Simulation summary

With HSE, we obtain for stannite Cu2ZnGeS4 [I-42m] a computed direct gap Eg^dir of 1.67 eV. Experimentally, it has a band gap of 2.25 eV (stannite, 300 K, direct).
Calculations on Lu2MgTe4 [Fd-3m] with HSE yield a computed direct gap Eg^dir of 1.39 eV and a computed band gap in the presence of spin-orbit coupling of 1.06 eV.